Simulation summary

Within MACE-MPA-0 (machine-learned potential), tetragonal Au1 La1 O6 Ti2 [P4/mmm] is found to have a shear modulus (Hill average) of 57.85 GPa, a Young's modulus (Hill average) of 158.0 GPa, an elastic constant C11 of 320.2 GPa, an elastic constant C12 of 114.1 GPa, an elastic constant C13 of 152.3 GPa and an elastic constant C33 of 287.3 GPa. rhombohedral Bi1 Li1 Te2 [R-3m] was studied in r²SCAN, where its shear modulus (Hill average) equals 18.96 GPa, its Young's modulus (Hill average) equals 47.48 GPa, its elastic constant C11 equals 64.52 GPa, its elastic constant C12 equals 19.81 GPa and its elastic constant C13 equals 18.25 GPa. Within PET-OMat-S (machine-learned potential), rhombohedral Bi1 Fe2 O6 Sc1 [R3] is found to have a shear modulus (Hill average) of 63.51 GPa, a Young's modulus (Hill average) of 165.1 GPa, an elastic constant C11 of 261.7 GPa, an elastic constant C12 of 124.7 GPa, an elastic constant C13 of 81.16 GPa and an elastic constant C33 of 177.7 GPa. trigonal Pt2 S7 Se1 Sn2 [P3m1] was studied in PET-OMAD-S+D3(BJ) (machine-learned potential) (remark: doubtful: it relaxed to a cell whose proportions differ from the given one's by over 8%), where its shear modulus (Hill average) equals 32.72 GPa, its Young's modulus (Hill average) equals 84.09 GPa, its elastic constant C11 equals 170.0 GPa, its elastic constant C12 equals 62.28 GPa, its elastic constant C13 equals 46.33 GPa and its elastic constant C33 equals 52.85 GPa. Within PET-OMat-S (machine-learned potential), tetragonal Fe1 N1 O2 Sr1 [P4/mmm] is found to have a shear modulus (Hill average) of 56.91 GPa, a Young's modulus (Hill average) of 144.2 GPa, an elastic constant C11 of 183.1 GPa, an elastic constant C12 of 73.44 GPa, an elastic constant C13 of 52.94 GPa and an elastic constant C33 of 201.2 GPa. orthorhombic Mo1 Se9 W2 [Cmmm] was studied in PET-MAD-S 1.6 (machine-learned potential), where its shear modulus (Hill average) equals 23.51 GPa, its Young's modulus (Hill average) equals 62.92 GPa, its Poisson's ratio (Hill average) equals 0.338, its longitudinal speed of sound in a polycrystal equals 4.313 km/s, its transverse speed of sound in a polycrystal equals 2.133 km/s and its elastic Debye temperature equals 225.8 K. Ag2InGaO4 [P2/m] was studied in r²SCAN+D4, where its shear modulus (Hill average) equals 38.57 GPa, its Young's modulus (Hill average) equals 106.2 GPa, its Poisson's ratio (Hill average) equals 0.377, its longitudinal speed of sound in a polycrystal equals 5.185 km/s and its transverse speed of sound in a polycrystal equals 2.302 km/s. Within PET-OMAD-S (machine-learned potential), trigonal Hf1 N3 Zr2 [P-3m1] is found to have a shear modulus (Hill average) of 141.6 GPa, a Young's modulus (Hill average) of 357.4 GPa, an elastic constant C11 of 427.4 GPa, an elastic constant C12 of 139.2 GPa, an elastic constant C13 of 185.3 GPa and an elastic constant C33 of 381.3 GPa. Within MACE-MPA-0 (machine-learned potential), MgCdZn2O4 [C2] (C2 order) is found to have a shear modulus (Hill average) of 26.91 GPa, a Young's modulus (Hill average) of 73.92 GPa, a highest zone-centre vibration of the computed cell of 556.5 cm⁻¹, an energy relative to the Amm2 order of -11.35 meV/atom, a Poisson's ratio (Hill average) of 0.373 and a longitudinal speed of sound in a polycrystal of 5.211 km/s. Within RPBE, cubic ordered Sn0.5Ge0.5 [F-43m] is found to have a shear modulus (Hill average) of 27.91 GPa, a Young's modulus (Hill average) of 68.41 GPa, an elastic constant C11 of 68.62 GPa, an elastic constant C12 of 27.93 GPa and an elastic constant C44 of 34.51 GPa. tetragonal O6 Pb1 Sr2 Ti1 [P4/mmm] was studied in SevenNet-l3i5 (machine-learned potential), where its shear modulus (Hill average) equals 74.39 GPa, its Young's modulus (Hill average) equals 186.9 GPa, its elastic constant C11 equals 245.1 GPa, its elastic constant C12 equals 71.41 GPa, its elastic constant C13 equals 66.84 GPa and its elastic constant C33 equals 247.7 GPa. FeSi-type ruthenium monosilicide [P213] was studied in PET-MAD-S 1.6 (machine-learned potential), where its shear modulus (Hill average) equals 69.88 GPa, its Young's modulus (Hill average) equals 183.3 GPa, its elastic constant C11 equals 219.6 GPa, its elastic constant C12 equals 133.5 GPa, its elastic constant C44 equals 96.67 GPa and its Poisson's ratio (Hill average) equals 0.312.